Calculated properties

1. AgPt4, (101) slab, approx. thickness: 10 Å, orientation: {531} (parent cubic basis), substitution: Rh for outermost Pt: HSE06 hybrid DFT (remark: doubtful) work function φ 4.6 eV
2. CoNiCu4 in P3m1, (11-20) surface, 7.5 Å film: r2SCAN meta-GGA work function φ 4.4 eV
3. monoclinic Sc6GeS5 in C2/m, (010) face, film 5.5 angstroms in thickness: r2SCAN meta-GGA work function φ 2.7 eV
4. tetragonal Ga5CuCo4 in P4/mmm, (110) face, film 4.0 angstroms in thickness: HSE06 hybrid DFT (remark: doubtful: the run may have ended in a false, metastable or unconverged electronic or spin state) work function φ 4.5 eV
5. Hf2Co2In, (100) film, about 7 Å thick (on the ordered crystal's own axes), with Ir for the outermost Co: DFT-LDA work function φ 4.2 eV
6. Ti6O in Cmmm, (010) surface, 4.1 Å film: WC work function φ 2.9 eV
7. monoclinic NbTiSi4 in C2/m, (001) face, film 7.2 angstroms in thickness: DFT (PBEsol) work function φ 4.5 eV
8. tetragonal Al5PtIr4 in P4/mmm, (110) face, film 6.2 angstroms in thickness: HSE06 hybrid DFT work function φ 5.0 eV
9. NiCaSi2, (11-20) slab, with a thickness of about 8 Å, orientation given in the ordered crystal's own axes: HSE06 hybrid DFT work function φ 4.0 eV
10. monoclinic MoTa in C2/m, (100) face, film 11.9 angstroms in thickness: DFT (PBEsol) work function φ 4.0 eV
11. AuCo2Sc4, (0001) slab, slab thickness of about 14 Å, indexed in the ordered cell, Sc atoms nearest the surface replaced with Zr: r2SCAN meta-GGA work function φ 2.7 eV
12. Ta5Mo in P-3m1, (10-10) surface, 12.0 Å film: r2SCAN+SOC work function φ 3.8 eV
13. tetragonal Sc2La2Ge2N in I4/mmm, (100) face, film 10.9 angstroms in thickness: r2SCAN+SOC work function φ 3.1 eV
14. tetragonal TaTiSb in I4/mmm, (001) face, film 14.3 angstroms in thickness: r2SCAN meta-GGA work function φ 3.5 eV
15. ZrTi2Ni9 in R-3m, (0001) surface, 12.5 Å film: r2SCAN+SOC work function φ 5.0 eV
16. cubic SnZnCa in F-43m, (110) face, film 11.7 angstroms in thickness: optB88-vdW work function φ 3.8 eV
17. HfPt2Cu, (100) film, about 8 Å thick ({110} on the underlying tetragonal axes), with Li for the outermost Cu: optB88-vdW work function φ 4.4 eV
18. InNb2Ti2, (010) slab, slab thickness of about 11 Å, indexed in the ordered cell, In atoms nearest the surface replaced with Al: DFT (PBEsol) work function φ 4.2 eV
19. Fr3Bi, (110) film, about 10 Å thick, with Cs for the outermost Fr: DFT (PBEsol) work function φ 2.3 eV
20. triclinic NaBH3 in P-1, (100) face, film 14.3 angstroms in thickness: DFT (PBEsol) (remark: doubtful: a missing or small moment may come from starting with too little spin, or none) work function φ 4.1 eV
21. PdSr2, (001) slab, thickness ~10 Å, Ca replacing the outermost Sr atoms: SOGGA work function φ 2.5 eV
22. rhombohedral Zn3Cu2Rh2 in R-3m, (0001) face, film 6.0 angstroms in thickness: DFT (PBEsol) work function φ 4.6 eV
23. NiIr3, (100) slab, thickness ~8 Å, Pt replacing the outermost Ir atoms: HSE06 hybrid DFT (remark: doubtful) work function φ 5.0 eV
24. tetragonal AlNiHf4 in P4/mcc, (101) face, film 6.1 angstroms in thickness: DFT (PBEsol) work function φ 3.9 eV